{"compound": "Hf4TiS2Se8", "space_group": "P3m1", "system": "neutral missing Se atom (V(Se)) (site 3 of 8), 45-atom supercell, referenced to the pure elements", "method": "r2SCAN+D3(BJ)-ATM", "remark": "doubtful: it includes the strain energy of another functional's geometry", "formation enthalpy [eV]": 4.05}
{"compound": "KZnP", "space_group": "P63/mmc", "system": "neutral interstitial Zn (Zn(i)), -1% biaxial (0001) strain, 24-atom supercell, elemental reference states", "method": "vdW-DF-C09", "formation enthalpy [eV]": 2.34}
{"compound": "W3Ag", "space_group": "P2/m", "system": "neutral Ag-on-W antisite (site 2 of 2), 24-atom cell, Ag-rich", "method": "MACE-MPA-0 (machine-learned potential)", "formation enthalpy [eV]": 1.77}
{"compound": "SnBiSbTe4", "space_group": "R3m", "system": "neutral missing Sb atom (V(Sb)), 28-atom supercell, referenced to the pure elements", "method": "DFT-LDA", "formation enthalpy [eV]": 1.33}
{"compound": "InGaO3", "space_group": "R-3", "system": "neutral interstitial Ga (Ga(i)), 40-atom supercell, referenced to the pure elements", "method": "PBE+D4", "remark": "doubtful: it includes the strain energy of another functional's geometry", "formation enthalpy [eV]": 5.06}
{"compound": "WMoS3Te", "space_group": "P3m1", "system": "neutral Mo-on-W antisite, 24-atom cell, from the pure elements", "method": "DFT-LDA", "remark": "doubtful: it includes the strain energy of another functional's geometry", "formation enthalpy [eV]": -0.45}
{"compound": "GaAlP2", "space_group": "R3m", "system": "neutral interstitial Ga (Ga(i)), 28-atom supercell, referenced to the pure elements", "method": "AM05", "remark": "doubtful: it includes the strain energy of another functional's geometry", "formation enthalpy [eV]": 3.33}
{"compound": "Cd3SeTe2", "space_group": "P3m1", "system": "neutral missing Te atom (V(Te)) (site 4 of 4), 36-atom supercell, referenced to the pure elements", "method": "PBE+D4", "remark": "doubtful: it includes the strain energy of another functional's geometry", "formation enthalpy [eV]": 2.24}